Task: estimate the r2SCAN result for orthorhombic Sc₂ZrCu₄Si₄ [Immm].
Answer: elastic constant (C11) 256 GPa, elastic constant (C12) 88.2 GPa, elastic constant (C13) 67.3 GPa, elastic constant (C22) 250 GPa, elastic constant (C23) 78.6 GPa and elastic constant (C33) 272 GPa

Q: What does r2SCAN give for monoclinic AgPdSe₃ [C2/m]?
A: The states at the Fermi level is 0.35 per eV per atom.

Task: estimate the r2SCAN result for monoclinic Sc₃InSe [P2₁/m].
Answer: elastic constant (C46) -7.6 GPa

Task: estimate the r2SCAN shifted to the HSE06 gap result for orthorhombic BaSn₂O₃ [Cmcm].
Answer: refractive index at 589 nm (along a) 2.60, refractive index at 589 nm (along b) 2.34 and refractive index at 589 nm (along c) 2.62

Task: estimate the r2SCAN result for tetragonal BaNi₂Bi₂ [I4/mmm].
Answer: volume 24.9 Å³/atom

Task: estimate the r2SCAN+rVV10 result for triclinic C₁₀H₇BrN₂O₂ [P1̄].
Answer: hole mass (at 6° from the normal to the ac plane) 2.7 m_e and hole mass (at 4° from [101]) 12 m_e

Task: estimate the r2SCAN+U result for trigonal CaCrNpO₆ [P3̄1c].
Answer: mean Bader basin volume (Ca) 12.3 Å³, mean Bader basin volume (Cr) 7.7 Å³, mean Bader basin volume (Np) 13.3 Å³ and mean Bader basin volume (O) 14.4 Å³

Task: estimate the r2SCAN result for rhombohedral Mg₄Pd₅Sn₄ [R3m].
Answer: calculated band gap 0.00 eV

Q: What does r2SCAN give for monoclinic Ag₂CuPt₂O₆ [C2/m]?
A: The elastic constant (C46) is -8.3 GPa.

Task: estimate the r2SCAN result for SrCaZnIn [F-43m].
Answer: unscreened plasma energy of free electrons 4.98 eV, lowest plasmon 10.58 eV, plasmonic quality −ε1/ε2 at 633 nm 0.35, sunlight absorbed by an opaque piece 36 %, daylight through a 10 nm film 31 % and mean interband ε2 from 800 to 2500 nm 19

Q: What does r2SCAN give for orthorhombic SrPt₅Si₂ [Immm]?
A: The field gradient Vzz (Sr) is 3.59 ×10²¹ V/m², the field gradient's asymmetry (Sr) is 0.29, the quadrupole coupling size (Sr) is 26.5 MHz, the highest NQR line (Sr) is 4.38 MHz, the field gradient Vzz (Si) is 3.58 ×10²¹ V/m² and the field gradient's asymmetry (Si) is 0.01.

Task: estimate the r2SCAN result for tetragonal CaPdAuGe₂ [I4̄m2].
Answer: mean Bader basin volume (Ca) 14.2 Å³, mean Bader basin volume (Pd) 20.8 Å³, mean Bader basin volume (Au) 23.8 Å³ and mean Bader basin volume (Ge) 19.4 Å³

Task: estimate the r2SCAN result for tetragonal Mo₅GeB₂ [I4/mcm].
Answer: permittivity at 633 nm (ε1) -6.3 and permittivity at 633 nm (ε2) 16

Task: estimate the r2SCAN result for monoclinic Ca₂PdRuO₆ [C2/m].
Answer: mean spins with what they induce (Pd) 0.24 μB and mean spins with what they induce (Ru) 2.24 μB

Q: What does r2SCAN give for rhombohedral SrPd₂Sn [R3̄m]?
A: The reflectance (450 nm) is 40 %, the reflectance (550 nm) is 48 %, the reflectance (633 nm) is 54 % and the reflectance (650 nm) is 58 %.

Task: estimate the r2SCAN result for orthorhombic RhTaO₄ [Cmmm].
Answer: interband ε2 (3 eV) 4.5 and interband ε2 (5 eV) 6.9

Q: What does r2SCAN give for tetragonal Ni₂IrZn₄ [I4/mmm]?
A: The absorption of a small sphere in water (400 to 700 nm) is 23 μm²/μm³ and the absorption of a small sphere in water (700 to 1350 nm) is 5.8 μm²/μm³.

Task: estimate the r2SCAN result for KHfF5 [Immm].
Answer: hole mass (along c) 19 m_e and hole mass (along b) 23 m_e

Q: What does r2SCAN give for monoclinic KHoP₄O₁₂ [C2/c]?
A: The nearest neighbours (P–O) is 1.48 Å, the nearest neighbours (Ho–O) is 2.31 Å and the nearest neighbours (K–O) is 2.73 Å.

Q: What does r2SCAN+rVV10 shifted to the HSE06 gap give for rhombohedral BiCuP₂Se₆ [R3̄]?
A: The refractive index at 589 nm (across c) is 3.68 and the refractive index at 589 nm (along c) is 3.02.

Task: estimate the r2SCAN result for Sr2Ni5Zn5 [Pmmm].
Answer: nearest neighbours (Ni–Zn) 2.46 Å, nearest neighbours (Zn–Zn) 2.55 Å and nearest neighbours (Sr–Zn) 2.94 Å

Task: estimate the r2SCAN result for tetragonal YNi₂P₂ [P4/nmm].
Answer: unscreened plasma energy of free electrons 3.99 eV, least unscreened plasma energy over polarisations 3.06 eV, lowest plasmon 18.87 eV, sunlight absorbed by an opaque piece 45 %, daylight through a 10 nm film 26 % and width of hyperbolic range 0.00 eV

Q: What does r2SCAN give for the 119Sn Mössbauer spectrum of SrCu6Sn2 [P4/mmm]?
A: The isomer shift against CaSnO3 or SnO2 (Sn) is 1.83 mm/s, the quadrupole splitting (Sn) is -0.89 mm/s, the field gradient Vzz (Sn) is 10.7 ×10²¹ V/m² and the field gradient's asymmetry (Sn) is 0.00.

Q: What does r2SCAN give for HfNi15Sn4 [P4/mmm]?
A: The interband ε2 (3 eV) is 11 and the interband ε2 (5 eV) is 9.1.

Q: What does r2SCAN give for tetragonal Y₃P₂Se [I4/mmm]?
A: The width of hyperbolic range is 0.00 eV and the mean interband ε2 from 800 to 2500 nm is 1.1.

Task: estimate the r2SCAN+rVV10 result for monoclinic C₆H₁₆Cl₄N₂Pb [P2₁/c].
Answer: bulk over shear modulus 3.06, longitudinal sound speed 3.26 km/s, transverse sound speed 1.56 km/s, mean sound speed 1.75 km/s, Debye temperature 229 K and minimum lattice thermal conductivity 0.69 W/(m K)

Task: estimate the HSE06 result for MgCd5P2Cl6 [P-3m1].
Answer: calculated least direct gap 3.37 eV and calculated band gap with spin-orbit coupling 3.25 eV

Task: estimate the r2SCAN result for rhombohedral CaPd₄Ga₂Al [R3̄m].
Answer: field gradient Vzz (Ca) -1.33 ×10²¹ V/m², field gradient's asymmetry (Ca) 0.00, quadrupole coupling size (Ca) 1.31 MHz, highest NQR line (Ca) 0.281 MHz, field gradient Vzz (Ga) 6.92 ×10²¹ V/m² and field gradient's asymmetry (Ga) 0.00

Q: What does r2SCAN+rVV10 give for orthorhombic CsAgH₂I₄ [I222]?
A: The energy above hull is 46 meV/atom, the cohesive energy is 2.30 eV/atom, the density is 4.40 g/cm³ and the formation energy with spin-orbit coupling is -0.487 eV/atom.

Q: What does r2SCAN give for tetragonal HfSiP [P4/nmm]?
A: The resistivity times mean free path along worst axis is 49.2 ×10⁻¹⁶ Ω m².

Task: estimate the r2SCAN result for tetragonal ordered BaAg₂In₀.₅Ga₁.₅ [P4̄m2].
Answer: interband ε2 (3 eV) 5.0 and interband ε2 (5 eV) 5.0

Q: What does r2SCAN give for NaNiUSe3 [Cmcm]?
A: The sizes of spin moments (with spin-orbit coupling, Ni) is 0.80 μB, the sizes of spin moments (with spin-orbit coupling, U) is 1.81 μB and the net spin moment (with spin-orbit coupling) is 0.91 μB per formula unit.